formula; symmetry; theory; result
HfZr2Au; P4mm; r²SCAN; "average Bader volume per Hf atom 19.9 Å3; average Bader volume per Zr atom 20.1 Å3; average Bader volume per Au atom 25.0 Å3"
Ca2YTe3; Immm; r2SCAN+rVV10; "average Bader volume per Ca atom 14.5 Å3; average Bader volume per Y atom 17.5 Å3; average Bader volume per Te atom 45.5 Å3"
Ba2Cu12Zn5; R-3m; r²SCAN; "average Bader volume per Ba atom 23.4 Å3; average Bader volume per Cu atom 15.0 Å3; average Bader volume per Zn atom 13.5 Å3"
LaPd2In4; Pnma; r²SCAN; "average Bader volume per La atom 22.9 Å3; average Bader volume per Pd atom 22.5 Å3; average Bader volume per In atom 21.9 Å3"
CaCuIn6; P4/mmm; r²SCAN; "average Bader volume per Ca atom 17.4 Å3; average Bader volume per Cu atom 17.1 Å3; average Bader volume per In atom 27.7 Å3"
Rb2CdFeCl6; C2/m; r2SCAN+U+rVV10; "average Bader volume per Rb atom 27.8 Å3; average Bader volume per Cd atom 15.5 Å3; average Bader volume per Fe atom 10.7 Å3; average Bader volume per Cl atom 30.1 Å3"
CsHg2Cl4; P-1; r2SCAN+rVV10; "average Bader volume per Cs atom 38.5 Å3; average Bader volume per Hg atom 25.6 Å3; average Bader volume per Cl atom 30.6 Å3"
PuBr4; C2/m; r2SCAN+rVV10; "average Bader volume per Pu atom 19.1 Å3; average Bader volume per Br atom 36.3 Å3"